Calculated properties

We ran r2SCAN meta-GGA on an O atom (bonded to 3 Ga; 3.61 Å from the defect) at interstitial H (charge +1; as a hydroxyl; nearest metals Ga at 2.4 Å, Ga at 2.6 Å, Ga at 2.9 Å, Ga at 2.9 Å and In at 3.1 Å) in amorphous In-Ga mixed oxide with a molar In-to-Ga ratio of 1:5 (remark: not checked against measurements; a learned potential made the glass; includes a lasting rearrangement of the glass; without the cell's charged background, about 0.2 eV higher per unit of positive charge; with the core hole its sign may differ) and found that its initial-state ΔBE(O 1s) vs. the O mean in the defect-free film is -0.35 eV and its initial-state O 1s core-level binding energy shift relative to the same atom in the defect-free structure is 0.31 eV.
When Zr-doped 2H-WSe₂ (P63/mmc) with 4.17% of W sites substituted (6.7×10²⁰ cm⁻³) (bulk layered crystal, periodic array of neutral dopants, at the undoped r2SCAN+rVV10 lattice, no spin-orbit coupling) is calculated with r2SCAN on r2SCAN+rVV10 geometries (remark: the same calculation in HSE06 missed its lab check), the theoretical hole-induced band gap change in the pristine host (jellium model, equal carrier density) is 0.013 eV.
We ran HSE06 on r2SCAN geometries on interstitial W in a-C:H (36 at.% H) (mean over cells' lowest sites) (remark: not checked against measurements; the glass is a bond-switching model; an electronic state is unsure; inside a band) and found that its (+2/+1) defect level above the top of the valence band is -0.82 eV.
We ran HSE06-D3(BJ)//r2SCAN+rVV10 on the reaction O-Mg(EtCp)* + O3 → O-Mg(EtCpO3)* (oxidant's insertion; following O-H* + Mg(EtCp)2 → O-Mg(EtCp)* + EtCpH; the grafted Mg is bonded to one O and one OH of the surface) on hydroxylated α-cristobalite SiO₂(101) with 4.9 single silanols per nm² (1.63 nm² cell) (remark: not checked against measurements) and found that its E_ads of the unreacted molecule (negative = bound) is -0.25 eV, its energy of reaction, from isolated reactants to product is -1.27 eV and its E_rxn at the most stable site found (product vs. separated reactants) is -1.34 eV.
When interstitial Ir diffusion in cubic tungsten [Pm3̄n] is calculated with PBEsol on r2SCAN geometries (remark: not checked against measurements; activation energies built on it missed their lab check), the migration barrier in all three dimensions is 0.47 eV.
We ran PBEsol on HSE06 geometries on a complex of Cd on the Ga site and Sc on the Ga site (Cd_Ga–Sc_Ga) in gallium nitride (charge 0, spin 1/2, about Cs symmetry, nucleus: Ga with 4 N at 1.93 to 1.95 Å, 1.95 Å from the atom with the most spin) and found that its e²qQ/h for ⁶⁹Ga is 11.2 MHz and its spin-up minus spin-down electron count in the atom's Voronoi cell is -0.001 electrons.
When an isolated slab with 8 metal-atom layers built from bulk ferroelectric Pca21 ZrO₂ in the (101) orientation (polar axis c, with 1 × (O replaced by NH) on each face per 37 Å² cell) is calculated with one-shot HSE06 on r2SCAN+rVV10 orbitals and geometries (remark: not checked against measurements; it may have no barrier to the lower form; sensitive to the arrangement of H; only metastable; the k-mesh can miss a band edge), the electron affinity χ of the negatively poled surface, referenced to the bulk conduction band minimum is 2.13 eV.
When the band of the bend of OH bonded to Ga and In (mixed with the bend of OH bonded to Ga; the lower in wavenumber of 2 such; one mode per cell) at the reacting site after the step O-AlCl2* + H2O → O-AlCl(OH)* + HCl (earlier: AlCl3 monomer binds at O-H and loses Cl as HCl) on amorphous InGaZnO₄ with a surface OH density of 6.9 nm⁻² (1.2 nm² cell) is calculated with rev-vdW-DF2 (remark: such values missed their lab check in r2SCAN+rVV10; one small patch, and a learned potential made the glass; the product may have lower forms), the ν̃_harm is 875 cm⁻¹.
When Ti on the Hf site (Ti_Hf) in orthorhombic hafnium oxide [Pca2₁] (charge -2, spin 1, about C1 symmetry, nucleus: Ti with 7 O at 2.15 to 2.40 Å, part of the defect and with the most spin) is calculated with PBEsol on HSE06 geometries (remark: the electron may be partly the host's own), the spin-up minus spin-down electron count in the atom's Voronoi cell is 1.449 electrons.
We ran HSE06 hybrid DFT on an O vacancy with 2 N in place of 2 O beside it near the interface of orthorhombic Hf0.5Zr0.5O2(100) on amorphous SiO2 (0.3 Å into the orthorhombic Hf0.5Zr0.5O2 from interface 1) (remark: one site in one model) and found that its net spin polarization N↑ − N↓ in charge state -2 is 0.00 μ_B.
When Hg on the Si site (Hg_Si) in zinc-blende Si₀.₅Ge₀.₅ (an ordered alloy, charge 0, spin 1, about C3v symmetry, nucleus: Si with 4 Ge at 2.39 to 2.41 Å, 2.39 Å from the atom with the most spin, mean of 6 alike) is calculated with PBEsol on HSE06 geometries (remark: the ground state is unsure), the spin-up minus spin-down electron count in the atom's Voronoi cell is 0.034 electrons.
We ran PBEsol on HSE06 geometries on Sr on La's site next to Y on La's site in hexagonal La2O3 [P-3m1] (charge 0, spin 1/2, about C1 symmetry, nucleus: La with 7 O at 2.37 to 2.76 Å, 4.42 Å from the atom with the most spin) (remark: a lower, rearranged state exists; the isotropic part lacks core polarization) and found that its isotropic hyperfine constant a_iso of ¹³⁹La is 3.72 MHz and its anisotropic ¹³⁹La hyperfine coupling constant b (A∥ = a + 2b) is 9.25 MHz.